Simulation summary

Within rev-vdW-DF2, the reaction Rh(MeCp)(chd)* → Rh(MeCp)* + chd* on Rh(111) (chd: 1,3-cyclohexadiene) (remark: the saddle is mainly another motion than the bond's breaking) is found to have a Rh-C distance in the transition state (breaking bond) of 2.12 Å, a magnitude of the transition state's imaginary frequency (rigid slab) of 95 cm-1, a net Bader charge on the adsorbate in the transition state of 0.10 e and a zero-point correction to the forward barrier of -0.13 eV.